Calculated properties

Compound, Space group, Method, Result
orthorhombic La3Al3Si, "Imm2, #44", r2SCAN, modulus of elasticity in shear 37.6 GPa; elastic modulus (E) 92.1 GPa; Poisson ratio (ν) 0.23; mass density 4.61 g cm⁻³; K 55.2 GPa; universal anisotropy index A^U 0.28
orthorhombic La2Zn3Ge, "Fmmm, #69", r2SCAN, average Bader volume of La 23.8 Å3; average Bader volume of Zn 21.1 Å3; average Bader volume of Ge 27.4 Å3